First-principles data

r2SCAN run on SnPb5SeTe5 (Pm, #6) finished: mean bond length between the Pb site and its 6 nearest neighbours = 3.244 Å
r2SCAN run on Pb2Hg3Se2Te3 (C2/m) finished: mean bond length between the Pb site and its 6 nearest neighbours = 3.185 Å